DFT results

[HSE06@PBE] Bi₂SSe₂ [R3̄m], two-dimensional crystal, layer count 2: ionization energy = 5.80 eV
[DFT-LDA] MgZnO2 [Pmc21], (010) surface, 5.7 Å film: ionization energy = 6.76 eV
[DFT-LDA] gallium nitride (GaN), slab model of the (110) surface, ~10 Å thick: ionization energy = 6.16 eV
[HSE06@PBE] ordered Ge₀.₈Si₀.₂(100) surface [C2/m], slab thickness 5.7 Å, H-passivated: ionization energy = 5.36 eV
[GGA-PBE] ordered PbSe₀.₂₅S₀.₇₅, two-dimensional crystal (remark: doubtful): ionization energy = 4.46 eV
[GGA-PBE] ordered Bi₂S₀.₅Se₂.₅, Ga substituting for Bi (GaBi) (site 2 of 4) in a sheet, 1 in every 8 substituted: ionization energy = 5.86 eV
[GGA-PBEsol] silica (SiO₂), slab model of the (0001) surface, ~7 Å thick, outermost O replaced by S: ionization energy = 7.14 eV
[LAK] MgFeClBr3, sheet: ionization energy = 5.60 eV
[GGA-PBEsol] ScInAl₂O₆(101̄0) surface [P3̄m1], 8.4 Å slab: ionization energy = 5.90 eV
[GGA-PBE] ordered Sb₂Se₁.₅Te₁.₅(010) surface [C2/m], 8.3 Å slab: ionization energy = 4.94 eV
[GGA-PBEsol] GaSb, (110) film, about 11 Å thick, with P for the outermost Sb: ionization energy = 4.78 eV
[DFT-LDA] molybdomenite (lead selenite), two-dimensional crystal, layer count 3: ionization energy = 5.89 eV
[GGA-PBEsol] CaC2-II [C2/c], (010) surface, 4.1 Å film: ionization energy = 5.87 eV
[HSE06+D3(BJ)] AgBiAsI [R3m], (11-20) surface, 12.5 Å film (remark: doubtful: the cells may differ in a second way, such as a distortion that only some of them made, so their differences needn't come from the stated change): ionization energy = 5.35 eV
[revTPSS] Al3NAs2 [I-4m2], (100) surface, 3.8 Å film: ionization energy = 4.96 eV
[WC] 4H-silicon carbide(101̄0) surface, slab thickness 10.7 Å, H-passivated: ionization energy = 4.97 eV